First-principles data

When Pd2Pt3Cu4 [C2/m] is calculated with r2SCAN meta-GGA, the Fermi-level density of states g(EF) in the presence of SOC is 0.69 per eV per atom.
We ran r2SCAN+rVV10 on Ce1 Li3 Te6 Th2 [C2/m] and found that its Fermi-level density of states g(EF) in the presence of SOC is 0.72 per eV per atom.